| Crystal | Space group | System | Method | Remark | Result |
|---|---|---|---|---|---|
| TiN(001)/amorphous SiO2/TiN(001) with an excess of 1.7 O atoms nm⁻² | - | Ti atom (bonded to 6 N at 1.98 to 2.37 Å; bonded to the added N; in the electrode's outer plane) at N on O's site (1.9 Å into the amorphous SiO2 from the electrode's outer plane) in a stack | PBEsol ΔSCF on r2SCAN geometries | atoms' shifts narrowly missed their lab check; one small model of the interface | Ti 2p BE shift vs. the same atom without the defect 0.13 eV; Ti 2p ΔBE, initial-state part (with defect minus without, same atom) 0.02 eV; final-state contribution to the Ti 2p core-level shift relative to the same atom without the defect 0.11 eV |
| bixbyite In2O3 | - | Ti_In–Si_In center, charge +2, on the In site with 6 O at 2.13 to 2.23 Å, atom: Ti with 6 O at 1.85 to 2.35 Å, part of the defect | PBEsol ΔSCF on r2SCAN geometries | such values missed their lab check, which had only other elements | Ti 2p core-level binding energy shift relative to substitutional Ti on the In site in charge state +1 0.10 eV |
| monoclinic HfO2(010) between TiN(001) electrodes with 7.5 more O per nm² | - | Ti atom (bonded to 5 N at 2.06 to 2.14 Å and 1 O at 2.10 Å; bonded to the added O; 2.3 Å into the electrode from the electrode's outer plane) at interstitial O (0.3 Å into the electrode from the electrode's outer plane) in a stack | LAK ΔSCF on r2SCAN geometries | atoms' shifts narrowly missed their lab check; one small model of the interface; includes a wider rearrangement of the stack; atoms move off their sites | Ti 2p BE shift vs. the same atom without the defect -0.13 eV |
| TiN(001)/amorphous ZrO2/TiN(001) with an excess of 5.2 O atoms nm⁻² | - | Ti atom (bonded to 5 N at 2.03 to 2.16 Å and 1 O at 2.19 Å; bonded to the added O; 2.1 Å into the electrode from the electrode's outer plane) at O on N's site (4.3 Å into the electrode from the electrode's outer plane) in a stack | LAK ΔSCF on r2SCAN geometries | atoms' shifts narrowly missed their lab check; one small model of the interface | Ti 2p BE shift vs. the same atom without the defect 0.12 eV |
| TiN(111)/orthorhombic Hf0.5Zr0.5O2/TiN(111) stack | - | Ti atom (bonded to 1 H at 1.79 Å, 3 N at 2.06 to 2.12 Å and 1 O at 2.54 Å; bonded to the added H; in the electrode's outer plane that the polarization points away from) at interstitial H (1.8 Å into the orthorhombic Hf0.5Zr0.5O2 from the electrode's outer plane that the polarization points away from) in a stack | r2SCAN ΔSCF | atoms' shifts narrowly missed their lab check; one small model of the interface; the stack's own moments are left out | Ti 2p BE shift vs. the same atom without the defect 0.16 eV |
| beta-Ga2O3 | C2/m, #12 | Ti_Ga–In_Ga center, charge +1, on the Ga site with 6 O at 1.94 to 2.07 Å, atom: Ti with 6 O at 1.87 to 2.09 Å, part of the defect | PBEsol ΔSCF on r2SCAN geometries | such values missed their lab check, which had only other elements; less sure, as charge may have moved towards the hole | Ti 2p core-level binding energy shift relative to substitutional Ti on the Ga site in charge state +1 -0.03 eV |